Simulation summary

Ca4Se3Te (space group I4/mmm); PET-MAD-S 1.6 (machine-learned potential); C44 26.81 GPa; Poisson's ratio from the Hill-averaged bulk and shear moduli 0.221; longitudinal sound velocity vl (polycrystalline) 4.822 km s⁻¹; S-wave velocity of the polycrystalline material 2.886 km s⁻¹; ΘD (elastic) 313.7 K
ScIr2Ga4 (space group R-3m); SevenNet-0 (machine-learned potential); C44 19.69 GPa; Poisson's ratio from the Hill-averaged bulk and shear moduli 0.423; longitudinal sound velocity vl (polycrystalline) 4.090 km s⁻¹; S-wave velocity of the polycrystalline material 1.497 km s⁻¹; ΘD (elastic) 199.0 K
RbScSe2 (space group R-3m); SevenNet-l3i5 (machine-learned potential); C44 20.33 GPa; Poisson's ratio from the Hill-averaged bulk and shear moduli 0.266; longitudinal sound velocity vl (polycrystalline) 3.893 km s⁻¹; S-wave velocity of the polycrystalline material 2.200 km s⁻¹; ΘD (elastic) 240.2 K
TiMo2Al (space group F-43m); GGA-PBEsol; C44 92.01 GPa; direction-averaged Drude plasma frequency 3.714 eV; ρ × λ (directional average) 11.97 10⁻¹⁶ Ω m²; Poisson's ratio from the Hill-averaged bulk and shear moduli 0.389